Nb5O12 (#5), +1.6% biaxial strain in (100), no Poisson relaxation by PBE => nearest-neighbor distance averaged over all atoms 1.862 Å, shortest Nb–neighbor distance in the first coordination shell 1.818 Å, distance from niobium to the furthest atom in its first coordination sphere 2.247 Å
ordered Si2.75Ge0.25N4 (#1), ε_[001] = +1%, uniaxial by r2SCAN => mean atomic volume 10.6 A^3/atom
Li6MoO6 (#148) by PBE => mean atomic volume 9.9 A^3/atom
ordered Na0.5Li0.5S (#156), -1.5% equibiaxial strain in (0001) by PBEsol => mh* (harmonic average over directions) 1.369 m₀, ΔE vs. the undeformed cell 2.821 meV per atom, half-trace of the in-plane stress tensor (compression negative) -1.394 GPa
Mo2Si5C7 (#160), pressurized to 8 GPa by PBEsol => D(E) averaged from about 0.4 eV below to about 0.4 eV above EF 0.264 states/eV per atom
Li2InSi (#194), pressurized to 2 GPa by PBEsol => calculated band-gap energy 0.00 eV
PbSnPF (Amm2), at 1 GPa by LDA => calculated band-gap energy 0.00 eV
ordered Cd0.2Zn0.8S0.8Se0.2 (#160) by Stillinger-Weber (force field) (remark: without LO-TO splitting) => top zone-centre optical mode 458 cm^-1